- CO2 in Pbcn: RPA@r2SCAN ΔE_f -1.37 eV atom⁻¹
- L12 Ni3Ge: SOGGA11 (remark: doubtful: it includes the strain energy of another functional's geometry) ΔE_f -0.23 eV atom⁻¹ [experimental value: formation enthalpy -117 kJ/mol]
- H4CoO2F2 in C2/m: rev-vdW-DF2 ΔE_f -1.30 eV atom⁻¹
- Mo3Ge in P63/mmc: DFT-PBEsol ΔE_f -0.01 eV atom⁻¹ [experimental value: Mo3Ge (Pm-3n): formation enthalpy -21 kJ/mol, or -0.0544 eV/atom]
- Ti4MoIr3 in I4/mmm: DFT-PBEsol ΔE_f -0.79 eV atom⁻¹
- MoIr2Co in Cmcm: DFT-r2SCAN (remark: doubtful: it includes the strain energy of another functional's geometry) ΔE_f -0.20 eV atom⁻¹
- TiSnPtS6 in P3m1: DFT (LDA) (remark: doubtful: it includes the strain energy of another functional's geometry) ΔE_f -0.81 eV atom⁻¹
- Ce2CuAgO2S2 in P21/m: DFT-r2SCAN (remark: doubtful: it includes the strain energy of another functional's geometry) ΔE_f -2.15 eV atom⁻¹
- TiSe2 in P42/mnm: MACE-MPA-0 (machine-learned potential) ΔE_f -0.97 eV atom⁻¹
- VCoGe in P63mc: DFT-PBEsol ΔE_f -0.35 eV atom⁻¹
- CaGeS2O8 in R-3m: SCAN (remark: doubtful: it includes the strain energy of another functional's geometry) ΔE_f -1.83 eV atom⁻¹
- Ni6Al5Ge in Cmmm: MACE-MPA-0 (machine-learned potential) ΔE_f -0.56 eV atom⁻¹
- La3ScTi5Ga6 in F222: MACE-MPA-0 (machine-learned potential) ΔE_f -0.37 eV atom⁻¹
- Re2VS4Te2 in P3m1: rev-vdW-DF2 ΔE_f -0.31 eV atom⁻¹
- BaPbTe2 in P4/mmm: PET-OMAD-S (machine-learned potential) ΔE_f -1.02 eV atom⁻¹
- W3N in P6322: DFT-PBEsol ΔE_f -0.15 eV atom⁻¹